Calculated properties

RPBE-D3//r²SCAN+rVV10 gives Cr(CO)6 adsorbed on bare monoclinic HfO2(-111) (coverage 0.76 per nm², intact) (remark: not checked against measurements) an adsorption energy (negative if bound) of -0.62 eV.

LAK ΔSCF on r²SCAN geometries predicts that a Zn atom (neighbours O at 1.87, 1.88 and 1.96 Å; nearest metal Zn at 2.86 Å; 2.35 Å from the defect) at an O vacancy (charge +2; the missing O was bonded to 1 Ga and 2 Zn; nearest metals Zn at 2.1 Å, Zn at 2.3 Å, Ga at 2.9 Å, Zn at 3.1 Å and Zn at 3.2 Å) in a-InGaZnO (In:Ga:Zn = 1:1:4) (remark: not checked against measurements; a learned potential made the glass; without the cell's charged background, about 0.2 eV higher per unit of positive charge) has a core-level Zn 2p binding-energy shift (relative to its element's mean in the defect-free film) of 0.64 eV.

PBEsol on r²SCAN geometries gives interstitial Al in IrSi (space group Pnma) (remark: not checked against measurements) a solution energy (against bulk Al) of 1.49 eV.

DFT-r2SCAN predicts that an O atom (bonded to 1 In and 3 Zn; 3.46 Å from the defect) at interstitial H (charge -1; as a hydroxyl; nearest metals Zn at 2.4 Å, In at 2.5 Å, Zn at 2.6 Å, Zn at 3.0 Å and In at 3.0 Å) in a-InGaZnO (In:Ga:Zn = 2:1:2) (remark: not checked against measurements; a learned potential made the glass; it may ionize in a larger cell; metals trap two of the electrons, and in HSE06 such forms are almost never as stable as charge +1; includes a lasting rearrangement of the glass; without the cell's charged background, about 0.2 eV higher per unit of positive charge; with the core hole its sign may differ) has an initial-state O 1s binding-energy shift (relative to its element's mean in the defect-free film) of -0.34 eV and an initial-state O 1s binding-energy shift (relative to the same atom without the defect) of 0.08 eV.

optB88-vdW//rev-vdW-DF2 gives the reaction cyclo[C(CH3)(CHC(CH3)(O))OSi]* → SiOC(CH3)(CHC(CH3)(O))* on Rh(100) (remark: not checked against measurements) a reaction energy (each species adsorbed separately) of 0.44 eV.

rev-vdW-DF2 gives a bilayer of GaSe-type Ga2SSe (S-Ga-Ga-Se from the bottom) on GaSe in AbbA AccA stacking (sites lettered from the bottom, anions in capitals, strained to a common lattice) (remark: not checked against measurements; sensitive to the choice of valence shells) an energy relative to AbbA BaaB stacking of 64.62 meV per unit cell and an interlayer spacing between the facing atomic planes of 3.810 Å.

r²SCAN+rVV10 on r²SCAN geometries predicts that a single interstitial Ir atom in a-AlN (charge +3, Fermi level at mid-gap, mean over cells' lowest sites) (remark: not checked against measurements; a learned potential made the glass; charge or spin leaves the guest in some cells) has a solution energy (against bulk Ir) of 5.60 eV and a solution energy (against a free Ir atom) of -1.98 eV.

HSE06 ΔSCF on r²SCAN geometries predicts that an O atom (neighbours Zn at 1.97 Å (which has 4 O), Zn at 2.02 Å (4 O), Zn at 2.04 Å (4 O), In at 2.22 Å (6 O)) in amorphous In-Zn oxide (In:Zn = 1:3) (defect-free, quenched sample 5) (remark: not checked against measurements; a learned potential made the glass) has a core-level O 1s binding-energy shift (relative to its element's mean in the defect-free film) of 0.37 eV.

RPBE predicts that one In adatom at the triangular-microfaceted B step of the Al(111) surface (remark: the same calculation in r2SCAN+rVV10 missed its lab check on barriers) has a hopping barrier on the upper terrace of 0.034 eV, a hopping barrier along the step's foot of 0.210 eV, a barrier for descending the step by a hop, from its upper edge of 0.057 eV, a Ehrlich-Schwoebel barrier by a hop (descent saddle less terrace saddle) of 0.037 eV, a barrier for descending the step by exchange, from its upper edge of 0.204 eV and a Ehrlich-Schwoebel barrier by exchange (descent saddle less terrace saddle) of 0.184 eV.

RPBE on r²SCAN geometries predicts that Na migration by the vacancy mechanism in Ta2AlC (space group P63/mmc) (on Al's site, paired with a vacancy of Al) (remark: the same calculation in r2SCAN missed its lab check; diffusion in real samples may be far faster) has an activation energy of diffusion with equilibrium vacancies (against bulk Al) of 3.62 eV.

PBEsol ΔSCF on r²SCAN+rVV10 geometries gives a surface O atom (bonded to 3 Zn, and to Si of the adsorbate; 0.1 Å above the adsorbate-free surface's top heavy atom) beside the adsorbed product of the step SiH(NMe2)3 → SiH(NMe2)2* + NMe2* on clean wurtzite ZnO(10-10) (coverage 0.75 per nm²) (remark: its lab check passed, but had no case like this; the product may have lower forms) a core-level O 1s binding energy (from the vacuum level of the adsorbate-free surface, calibrated to one measured line) of 536.85 eV and a core-level O 1s binding-energy shift (relative to the substrate's own line) of 1.23 eV.

LAK ΔSCF on r²SCAN geometries predicts that an O atom (neighbours Zn at 1.96 Å (which has 4 O), Zn at 1.99 Å (3 O), Zn at 2.06 Å (4 O), Zn at 2.10 Å (5 O); 2.49 Å from the defect) at an O vacancy (charge 0; the missing O was bonded to 1 Ga and 2 Zn; nearest metals Zn at 1.6 Å, Zn at 1.6 Å, Ga at 1.6 Å, Zn at 3.2 Å and Zn at 3.4 Å) in amorphous GaZnO_x (Ga/Zn = 1/5) (remark: not checked against measurements; a learned potential made the glass) has a core-level O 1s binding-energy shift (relative to its element's mean in the defect-free film) of -0.43 eV.